Computed values

ordered SnSb1.5As1.5 in Fmm2, no. 42 was studied in WC (remark: doubtful: it includes the strain energy of another functional's geometry), where its ΔE_mix vs. Pmm2 SnSb3 and Pmm2 SnAs3 equals -11.62 meV per atom.